Simulation summary

| formula | theory | remark | energy barrier for the surface reaction from the adsorbed initial state [eV] |
|---|---|---|---|
| the reaction Ru(PF2)(PF3)2* → Ru(PF3)2* + PF2* on Ru(0001) | optB88-vdW//rev-vdW-DF2 | the same calculation in rev-vdW-DF2 missed its lab check | 0.69 |